Computed values

With r²SCAN+rVV10//rev-vdW-DF2, we obtain for the reaction Ru(hfac)* + H* → Ru* + Hhfac* on Ru(0001) (Hhfac: hexafluoroacetylacetone (enol), hfac: hexafluoroacetylacetonate) (remark: this method puts whole depositions too far uphill) a reaction energy at infinite separation of the adsorbed species of 0.47 eV.